Computed values

HSE06 run on tetragonal CaMgTe2 (P-4m2, #115) (remark: doubtful: it includes the strain energy of another functional's geometry) finished: alloy formation enthalpy from the F-43m parent compounds MgTe and CaTe = 25.58 meV atom⁻¹